First-principles data

When a Hf atom (bonded to 5 O at 2.00 to 2.18 Å and 1 H at 2.04 Å; bonded to the added H; 4.0 Å into the amorphous HfO2 from the SiO2/HfO2 interface nearest the channel's lower face) at interstitial H (charge -1; 3.7 Å into the amorphous HfO2 from the SiO2/HfO2 interface nearest the channel's lower face) in a stack of HfO$_2$/SiO$_2$/Si(110) is calculated with HSE06 ΔSCF (remark: atoms' shifts narrowly missed their lab check; one small model of the interface; includes a wider rearrangement of the stack; a final state kept from drawing electrons into an empty level; the frozen core made Hf's shifts 21% too large in test molecules), the Hf 4f BE shift (reference: mean peak position inside the amorphous HfO$_2$, defect absent) is -0.28 eV.
When the Sn–vacancy complex ($\mathrm{Sn_{Hf}}$–$\mathrm{V_{O}}$) in monoclinic HfO$_2$ in P2$_1$/c (charge -2, on the O site with 3 Hf at 2.04 to 2.14 Å, atom: Hf with 6 O at 2.05 to 2.27 Å, 2.0 Å from the defect) is calculated with PBEsol ΔSCF on r2SCAN geometries (remark: such values missed their lab check, which had only other elements; the frozen core may make Hf's shifts 10 to 20% too large; less sure, as charge may have moved towards the hole), the Hf 4f core-level shift relative to the perfect crystal is -0.70 eV.
When a Hf atom (bonded to 6 O at 1.93 to 2.23 Å and 1 H at 2.10 Å; bonded to the added H; 1.3 Å into the monoclinic HfO2 from the interface) at interstitial H (charge -1; 0.5 Å into the amorphous SiO2 from the interface) in a stack of monoclinic HfO2(001) on amorphous SiO2 is calculated with PBEsol ΔSCF on HSE06 geometries (remark: atoms' shifts narrowly missed their lab check; one small model of the interface; the frozen core made Hf's shifts 21% too large in test molecules), the Hf 4f core-level shift (CLS) referenced to the mean binding energy within the m-HfO$_2$ in the absence of the defect is -0.47 eV, the initial-state part of the Hf 4f XPS chemical shift, measured from the mean line position within the monoclinic HfO$_2$ with the defect absent is -0.53 eV and the final-state relaxation contribution to the Hf 4f BE shift relative to the average for atoms inside pristine monoclinic HfO$_2$ is 0.06 eV.